DFT results

Formula, Symmetry, System, Theory, Result
HfZrO4, Pc, "C on O's site next to Ta on Hf's site, polar orthorhombic phase, Hf and Zr in alternate (001) planes, charge -1, on the O site with 2 Hf at 2.12 to 2.24 Å and 2 Zr at 2.15 to 2.26 Å", r²SCAN, "Zr Bader charge (one atom, 2.9 Å from the defect center) 2.56 e; O Bader charge (one atom, 3.0 Å from the defect center) -1.32 e; O Bader charge (one atom, 3.2 Å from the defect center) -1.31 e; O Bader charge (one atom, 3.3 Å from the defect center) -1.32 e; average Bader charge of 2 O atoms 3.4 Å from the defect center -1.33 e; O Bader charge (one atom, 3.5 Å from the defect center) -1.34 e"
MoSi2, I4/mmm, zirconium substitutional on silicon (ZrSi), r²SCAN, Zr Bader charge 1.42 e; magnetic moment on the Zr atom 0 Bohr magnetons; defect relaxation volume 12.3 Å³; shortest zirconium-molybdenum distance 2.68 angstrom; shortest zirconium-silicon distance 2.69 angstrom